Calculated properties

TiCu2Al [Fm-3m], Zr substituting for Ti, 1 in 8 | DFT-r2SCAN | electronic density of states near the Fermi level (within about 0.4 eV) 0.407 states/eV per atom
Ca3Pd4Al4 [I-42m, tetragonal], neutral missing Al atom, 33-atom cell | optB88-vdW | electronic density of states near the Fermi level (within about 0.4 eV) 0.472 states/eV per atom
AuCu2GaTe4 [I-42m, tetragonal] | optPBE-vdW | electronic density of states near the Fermi level (within about 0.4 eV) 0.537 states/eV per atom
SrTi4O8 [R-3m, rhombohedral], Ti-site Mn (site 1 of 2), 1 in 8 | r²SCAN+rVV10 (remark: doubtful: the cells may be in different spin or electronic states, so their differences needn't come from the stated change) | electronic density of states near the Fermi level (within about 0.4 eV) 0.275 states/eV per atom | net magnetic moment of the simulation cell (spin only) 6.902 Bohr magnetons
Mg2BiO4 [I4_1/amd, tetragonal], neutral missing Mg atom, 28-atom cell | EV93 | electronic density of states near the Fermi level (within about 0.4 eV) 0.182 states/eV per atom
Mn2CoGa [F-43m, cubic], Co-site Ti, 25% Ti | DFT-PBEsol (remark: doubtful) | electronic density of states near the Fermi level (within about 0.4 eV) 0.865 states/eV per atom | spin polarization around the Fermi energy 23.32 % | net magnetic moment of the simulation cell (spin only) 5.507 Bohr magnetons | maximum local spin moment 2.224 Bohr magnetons
B2 NiAl [Pm-3m], Pt substituting for Al, 1 in 16 | LAK | electronic density of states near the Fermi level (within about 0.4 eV) 0.455 states/eV per atom
Y3Pt2Ni [P2_1/m, monoclinic], Y-site Sr (next to 1 Ni and 6 Pt), 1 in 12 | BEEF-vdW | electronic density of states near the Fermi level (within about 0.4 eV) 0.646 states/eV per atom
NbNi7 [P-6m2, hexagonal] | DFT-r2SCAN (remark: doubtful: the average over energy may be far from the value at the Fermi level itself, and can even change the other way) | electronic density of states near the Fermi level (within about 0.4 eV) 1.399 states/eV per atom
A15 V3Sn | r²SCAN+D3(BJ)-ATM | electronic density of states near the Fermi level (within about 0.4 eV) 1.266 states/eV per atom
TaSn2S2Se4 [P3m1, trigonal], S-site Cl (next to 3 Ta), 1 in 8 | mBEEF (remark: doubtful: the average over energy may be far from the value at the Fermi level itself, and can even change the other way) | electronic density of states near the Fermi level (within about 0.4 eV) 0.199 states/eV per atom
YPt2Cu [P4/mmm, tetragonal], Pt-site Ag, 1 in 16 | DFT-r2SCAN | electronic density of states near the Fermi level (within about 0.4 eV) 0.219 states/eV per atom
A15 Mo3Ir, Ir-site Pb, 12.5% Pb | DFT-r2SCAN | electronic density of states near the Fermi level (within about 0.4 eV) 0.990 states/eV per atom
NiAs-type SnCu | HSEsol | electronic density of states near the Fermi level (within about 0.4 eV) 0.272 states/eV per atom
V3Ta2NbC6 [P4mm, tetragonal] | DFT-PBEsol | electronic density of states near the Fermi level (within about 0.4 eV) 0.473 states/eV per atom
HfGaS [P4/nmm, tetragonal] | DFT-PBEsol | electronic density of states near the Fermi level (within about 0.4 eV) 0.359 states/eV per atom